Computed values

Compound & System & Functional & Remark & E$_{ads}$ of the molecule (negative = bound) [eV] \\
\hline
amorphous SiO$_{2}$ surface with an OH density of 4.1 nm⁻² & (ethylcyclopentadienyl)(pyrrolyl)ruthenium adsorbed on a full inhibitor layer of acetic acid (bound by AcOH + OH* → C2H3O2* + H2O; 3.4 per nm²), less one molecule per cell,, 1.45 nm² periodic slab model & HSE06-D3(BJ)//r²SCAN+rVV10 & not checked against measurements; one patch of a glass that a learned potential made; the slab has a lower form & -1.14 \\
bare W(110) & HfCl4 adsorbed on a full inhibitor layer of hexanethiol (bound by HexSH → C6H13S* + ½ H2; 6.1 per nm²), 1.48 nm² cell & rev-vdW-DF2//r²SCAN+rVV10 & not checked against measurements & -0.20 \\